Calculated properties

| formula | space group | case | theory | result | lab value |
|---|---|---|---|---|---|
| KSrP | Pnma, orthorhombic | - | r2SCAN meta-GGA | shear modulus 14 GPa; modulus of elasticity 36 GPa | - |
| TaNiOs | P63/mmc | - | r2SCAN meta-GGA | heat of formation -0.38 eV/atom | - |
| ZrGeTe3 | Pnma, orthorhombic | - | r2SCAN meta-GGA | heat of formation -0.64 eV/atom | - |
| In5Te6 | C2/m, monoclinic | - | Eliashberg theory (on r2SCAN's linear response, with PBEsol's spin-orbit correction) | γ (r2SCAN, with SOC correction if any) 9.77 mJ/(mol K²); Tc (anisotropic Eliashberg, r2SCAN, any SOC correction included) 0.4 K; λe-ph 0.456; isotropic Eliashberg Tc (r2SCAN, SOC-corrected where applicable) 0.4 K; London magnetic penetration depth of the defect-free crystal (r2SCAN plus any SOC correction) 62 nm; coherence length ξ of the defect-free superconductor from r2SCAN, with any correction for spin-orbit interaction 1987 nm | - |
| Mg2InN | Pmmn, orthorhombic | - | HSE06 hybrid DFT | heat of formation -0.46 eV/atom | - |
| Ag2ZnSiSe3S | Cm, monoclinic | (110) surface plane | r2SCAN meta-GGA | surface formation energy 0.36 J m-2 | - |
| CdBeS2 | Pna21, orthorhombic | (100) surface plane | r2SCAN meta-GGA | surface formation energy 0.48 J m-2 | - |
| MgGa2SnN4 | I-42m, tetragonal | - | rev-vdW-DF2 | heat of formation -0.48 eV/atom | - |
| Ag2CdSiS4 | Pc, monoclinic | (010) surface plane | r2SCAN meta-GGA | surface formation energy 0.28 J m-2 | - |
| ordered Cd0.75Zn0.25Se | I-42m, tetragonal | - | HSE06 hybrid DFT | heat of formation -0.78 eV/atom | - |
| Hf4GaC2N | P63/mmc | no spin | r2SCAN meta-GGA | heat of formation -1.22 eV/atom | - |
| Li3BiO4 | Pnma, orthorhombic | - | a photodiode's simulation (drift-diffusion, with HSE06's gap and AMSET on r2SCAN's bands) | photodetector bandwidth 3.02 GHz; efficiency-bandwidth product 3.02 GHz; J_sat 114.1 A/cm²; QE (λ = 248 nm) 100 % | - |
| HfSbTe | Immm | - | Boltzmann equation in r2SCAN | r2SCAN BTE coherent share of κ_lat at 300 K 1.08 %; mean relative phonon linewidth at 300 K (r2SCAN) 0.4 % | - |
| 1T-TiTe2 | - | - | vdW-DF-cx | heat of formation -0.72 eV/atom | formation enthalpy -50.9 kcal/mol |
| SrY2Se4 | Pnma | - | the Wannier-Mott model (on r2SCAN's masses and permittivity) | excitonic binding energy EB from the Mott–Wannier model 0.102 eV; Wannier exciton Bohr radius aX 11.4 Å | - |
| LaAgSi2 | Cmcm, orthorhombic | - | r2SCAN meta-GGA | magnetization M 0.00 Bohr magnetons per atom | - |